Computed values

According to r2SCAN, substitutional S on Al sites at the IrAl(110)/TaN(0001) interface (WC-type TaN, Ta-terminated) (substituting on the most open Al site, one solute atom per 1.14 nm², matched at 9:16 surface cells, rotated by 5.9°, TaN strained by -0.4% and -4.2%) (remark: not checked against measurements; an idealized interface, with no sites tried inside the TaN) has a segregation energy from a substitutional site in bulk IrAl (negative if bound) of -2.17 eV.

According to r2SCAN, Mg substituting for Al at the Σ3 (112)[1-10] symmetric tilt grain boundary in CsCl-type IrAl (one solute atom per 0.88 nm²) (remark: not checked against measurements) has a segregation energy from a substitutional site in bulk IrAl (negative if bound) (most stable site) of 0.08 eV.